DFT results

Si-site C at the interface of TiSi<sub>2</sub>(311) (C54 structure) with silicon (111) (1.3×10¹⁴/cm²) was studied in HSE06 (remark: another sort of site lies lower; a lone dopant may differ; an idealized interface; the same calculation in r2SCAN failed its lab check), where its shift of the electron barrier (doped less clean) equals 0.04 eV. S in place of Si at the interface of NiSi(001) on Si(001) (1.12×10¹⁴ per cm²) was studied in r²SCAN (remark: a nearly equal site gives another shift; an idealized interface; this method failed its lab check), where its shift of the electron barrier (doped less clean) equals -0.27 eV. Within HSE06, Ge_Si at the Ti<sub>5</sub>Si<sub>3</sub>(0001)/Si(111) interface (1.95×10¹⁴/cm²) (remark: another sort of site lies lower; an idealized interface; the same calculation in r2SCAN failed its lab check) is found to have a shift of the electron barrier (doped less clean) of -0.02 eV. B substituting for Ge or Si at the PtSi(110)/Si<sub>0.5</sub>Ge<sub>0.5</sub>(111) interface (1.25×10¹⁴/cm²) was studied in r²SCAN (remark: the Fermi level reaches a band edge; an idealized interface; this method failed its lab check), where its shift of the electron barrier (doped less clean) equals 0.00 eV. Ti dopant on the interfacial Co site of the CoSi<sub>2</sub>(001)/Si(001) contact, sevenfold interface structure (1.69×10¹⁴/cm²) was studied in HSE06 (remark: another sort of site lies lower; a lone dopant may differ; an idealized interface; the same calculation in r2SCAN failed its lab check), where its shift of the electron barrier (doped less clean) equals -0.18 eV. Within r²SCAN, As_Si at the NiSi(212)/Si(001) interface (0.56×10¹⁴/cm²) (remark: a nearly equal site gives another shift; an idealized interface; this method failed its lab check) is found to have a shift of the electron barrier (doped less clean) of -0.10 eV. B_Si at the PdSi(001)/Si(111) interface (0.65×10¹⁴/cm²) was studied in r²SCAN (remark: the Fermi level reaches a band edge; an idealized interface; this method failed its lab check), where its shift of the electron barrier (doped less clean) equals 0.17 eV. In_Si at the ZrSi(001)/Si(111) interface (1.95×10¹⁴/cm²) was studied in r²SCAN (remark: an idealized interface; this method failed its lab check), where its shift of the electron barrier (doped less clean) equals 0.33 eV. Se_Si at the MoSi<sub>2</sub>(110)/Si(001) interface (0.56×10¹⁴/cm²) was studied in r²SCAN (remark: an idealized interface; this method failed its lab check), where its shift of the electron barrier (doped less clean) equals -0.13 eV. Within r²SCAN, Sn_Si at the TiSi(001)/Si(111) interface (1.95×10¹⁴/cm²) (remark: an idealized interface; this method failed its lab check) is found to have a shift of the electron barrier (doped less clean) of -0.05 eV. Si-for-In substitution at the Au/InP interface, Au(001) on InP(001) (1.43×10¹⁴/cm²) was studied in r²SCAN (remark: a nearly equal site gives another shift; the Fermi level reaches a band edge; an idealized interface; this method failed its lab check on Si and Ge), where its shift of the electron barrier (doped less clean) equals -0.53 eV. Zn substituting for Ga at the Pd(001)/GaN(0001) interface (0.71×10¹⁴/cm²) was studied in r²SCAN (remark: an idealized interface; this method failed its lab check on Si and Ge), where its shift of the electron barrier (doped less clean) equals 0.05 eV. Mo(110)/4H-SiC(0001) contact with F on an interstitial site at the interface (1.22×10¹⁴/cm²) was studied in r²SCAN (remark: another sort of site lies lower; a lone dopant may differ; an idealized interface; this method failed its lab check on Si and Ge), where its shift of the electron barrier (doped less clean) equals -0.11 eV. Within r²SCAN, Zn in place of Ga at the interface of Ag(110) on GaAs(110) (2.2×10¹⁴ per cm²) (remark: an idealized interface; this method failed its lab check on Si and Ge) is found to have a shift of the electron barrier (doped less clean) of 0.03 eV. Within HSE06, Al_Ge at the NiGe(101)/Ge(111) interface (1.79×10¹⁴/cm²) (remark: a coarse k-mesh; an idealized interface; the same calculation in r2SCAN failed its lab check) is found to have a shift of the electron barrier (doped less clean) of 0.05 eV. Within r²SCAN, Mg-for-Ga substitution at the Pd/GaAs interface, Pd(001) on GaAs(001) (0.78×10¹⁴/cm²) (remark: the Fermi level reaches a band edge; an idealized interface; this method failed its lab check on Si and Ge) is found to have a shift of the electron barrier (doped less clean) of 0.21 eV. C_Si at the HfSi<sub>2</sub>(010)/Si(001) interface (1.69×10¹⁴/cm²) was studied in r²SCAN (remark: another sort of site lies lower; a lone dopant may differ; an idealized interface; this method failed its lab check), where its shift of the electron barrier (doped less clean) equals 0.12 eV. Within r²SCAN, S_Si at the TiSi(010)/Si(110) interface (0.8×10¹⁴/cm²) (remark: an idealized interface; this method failed its lab check) is found to have a shift of the electron barrier (doped less clean) of -0.01 eV. Within HSE06, Ga_Si at the ScSi(010)/Si(001) interface (1.69×10¹⁴/cm²) (remark: the Fermi level reaches a band edge; a lone dopant may differ; an idealized interface; the same calculation in r2SCAN failed its lab check) is found to have a shift of the electron barrier (doped less clean) of 0.08 eV. nitrogen replacing silicon at the interface between CoSi<sub>2</sub>(001) and Si(001), with half a layer of cobalt (1.69×10¹⁴/cm²) was studied in r²SCAN (remark: another sort of site lies lower; a lone dopant may differ; an idealized interface; this method failed its lab check), where its shift of the electron barrier (doped less clean) equals -0.16 eV. Within HSE06, TiN(111)/4H-SiC(0001) interface with Al substituted for Si (3.05×10¹⁴/cm²) (remark: the Fermi level reaches a band edge; an idealized interface; the same calculation in r2SCAN failed its lab check on Si and Ge) is found to have a shift of the electron barrier (doped less clean) of 1.35 eV. Within r²SCAN, Si→Sb substitution at the NiSi<sub>2</sub>(001)/Si(001) junction interface (1.69×10¹⁴/cm²) (remark: the Fermi level reaches a band edge; an idealized interface; this method failed its lab check) is found to have a shift of the electron barrier (doped less clean) of -0.26 eV. Within r²SCAN, Al_Si at the NiSi(100)/Si(111) interface (0.65×10¹⁴/cm²) (remark: an idealized interface; this method failed its lab check) is found to have a shift of the electron barrier (doped less clean) of 0.02 eV. Within r²SCAN, arsenic substituting for silicon at the Al(001)/Si(001) interface (1.69×10¹⁴/cm²) (remark: a lone dopant may differ; an idealized interface; this method failed its lab check) is found to have a shift of the electron barrier (doped less clean) of -0.10 eV.